Simulation summary

We ran rev-vdW-DF2 on MoOCl4 on Mo(321) and found that its shortest adsorbate-surface Mo-Mo bond length is 2.57 Å, its smallest bond length between Cl of the adsorbate and Mo of the surface is 2.41 Å, its smallest bond length between O of the adsorbate and Mo of the surface is 2.04 Å, its maximum Mo–Cl bond distance in the adsorbate is 2.67 Å and its intramolecular Mo–O bond length of the adsorbed species is 1.98 Å.